Formula, Symmetry, Method, Orientationally averaged linear TEC α at T = 300 K (GGA-PBEsol) [ppm/°C], "Mean linear CTE (300–1000 K, PBEsol) [ppm/°C]", Thermodynamic Gruneisen parameter γth from PBEsol at T = 300 K, Thermal pressure coefficient αK_T at 300 K (PBEsol) [MPa/K]
beta1-NiZn, -, "PBEsol, quasi-harmonic to first order", 13.2, 14.0, 1.97, 6.66
Mn2TiSi, Fm-3m, "PBEsol, quasi-harmonic to first order", 7.7, 8.5, 1.62, 5.12